DFT results

With r2SCAN+SOC, we obtain for a neutral Ba interstitial in Ba2CaTaO6 [C2/m] (30-atom cell, from the pure elements) (remark: doubtful: it includes the strain energy of another functional's geometry) a formation enthalpy of 0.8 eV. Calculations on ZrV2Ge2 [P4/mbm] with r2SCAN yield an average volume per atom of 16 Å³/atom. With PET-MAD-S 1.6 (machine-learned potential), we obtain for HgAlGaSe₂ [C2/m] an average volume per atom of 28 Å³/atom. With PBEsol, we obtain for PdAu₃Sn₆ [P2₁/c] an average volume per atom of 23 Å³/atom. Calculations on the (110) surface of Ru2PtNiAl4 [P4mm] (10.6 Å film) with MGGAC yield an E_vac − EF of 4.9 eV. Calculations on monoclinic La₂MnNiO₆ with HSEsol yield a magnetic moment of 0.5 μB/atom. Experimentally, it has a saturation moment per atom of 0.496 μB (double perovskite, ceramic, low temperature). With LDA, we obtain for Au₃InAl [P2₁/m] a DOS within ~0.2 eV of EF of 0.275 states/eV per atom. With MACE-MPA-0 (machine-learned potential), we obtain for In₃Ga₂P₂As₃ [Cm] a bulk modulus of 61 GPa. With r2SCAN, we obtain for CsCuS [Cmcm] a formation energy of -0.9 eV atom⁻¹. With HSEsol+SOC, we obtain for the (010) surface of Ta4Ga2N [Pbam] (14.7 Å film) a DOS within ~0.2 eV of EF of 0.377 states/eV per atom. Calculations on ScHfSb [P4/nmm] with BLYP yield a DOS within ~0.4 eV of EF of 0.836 states/eV per atom. Calculations on InMnGaF₆ [P312] with HSE06 yield an average volume per atom of 17 Å³/atom.